Simulation summary

Q: What does PBE give for ScZnInO4 (R3m) (+1.5% shear strain between [0001] and [1-100])?
A: The electron band mass is 0.26 m_e.

Q: What does r2SCAN+D3(BJ) give for MoSnS4 (P-6m2) (remark: doubtful: the gap is so narrow that the bands may be inverted)?
A: The electron band mass is 0.55 m_e.